Computed values

Q: What does PBEsol give for TiWAl4 (space group F222)?
A: The DOS within ~0.2 eV of EF is 1.033 states/eV per atom, the spin polarization around the Fermi energy is 1.00 % and the max. atomic spin moment ms is 0.120 μ_B.

Q: What does r²SCAN give for LaBiGa2O6 (space group I-42m)?
A: The formation enthalpy is -2.3 eV atom⁻¹.